- amorphous SiC:H with a hydrogen content of 42 at.% (simulation cell Si$_{40}$C$_{44}$H$_{60}$), reaction Si-C + HBr → Si-Br + H-C of one molecule with one Si-C bond, at one 1.9 Å bond picked for a low transition state, with the attacked Si bonded to 4 C, and the leaving C to 4 Si at angles of 84°, 104° and 136° to the bond, at the transition state: r2SCAN+rVV10 (remark: the glass is a bond-switching model; the highest of 2 saddles) Bader atomic charge Q of the attacked silicon centre 2.63 e, atoms-in-molecules (AIM) net charge of the leaving carbon -2.07 e, net atomic charge of the molecule's Br from Bader analysis -0.64 e, Bader charge q(H) of the transferred atom -0.01 e
- vitreous La$_2$Si$_2$O$_7$, reaction Si-O + CH3OH → Si-OCH3 + H-O of one molecule with one Si-O bond, at one 1.63 Å bond picked for a low transition state and for a low product, with the attacked Si bonded to 4 O, and the leaving O to 1 Si and 2 La at angles of 100° and 130° to the bond, with the molecule beside it, before it reacts: r2SCAN+rVV10 (remark: a learned potential made the glass; other bonds change too) Bader atomic charge Q of the attacked silicon centre 3.20 e, atoms-in-molecules (AIM) net charge of the leaving oxygen -1.55 e, net atomic charge of the molecule's O from Bader analysis -1.24 e, Bader charge q(H) of the transferred atom 0.65 e
- vitreous CaMgSi$_2$O$_6$, reaction Si-O + HF → Si-F + H-O of one molecule with one Si-O bond, single bond site chosen for a low-lying transition state (Si–O, 1.6 Å), Si attacked with 4 O bonded, O leaving with 1 Si and 2 Ca bonded at 94° and 134° to the bond, in the final (product) state: r2SCAN+rVV10 (remark: a learned potential made the glass; other bonds change too; the attacked bond doesn't fully break) Bader atomic charge Q of the attacked silicon centre 3.24 e, atoms-in-molecules (AIM) net charge of the leaving oxygen -1.50 e, net atomic charge of the molecule's F from Bader analysis -0.88 e, Bader charge q(H) of the transferred atom 0.65 e
- amorphous ZrSiO4, reaction Si-O + NH3 → Si-NH2 + H-O of one molecule with one Si-O bond, at one 1.64 Å bond picked as typical, with the attacked Si bonded to 4 O, and the leaving O to 2 Si at an angle of 120° to the bond, at the transition state: r2SCAN+rVV10 (remark: a learned potential made the glass; other bonds change too; the highest of 2 saddles) Bader atomic charge Q of the attacked silicon centre 3.22 e, atoms-in-molecules (AIM) net charge of the leaving oxygen -1.53 e, net atomic charge of the molecule's N from Bader analysis -1.55 e, Bader charge q(H) of the transferred atom 0.66 e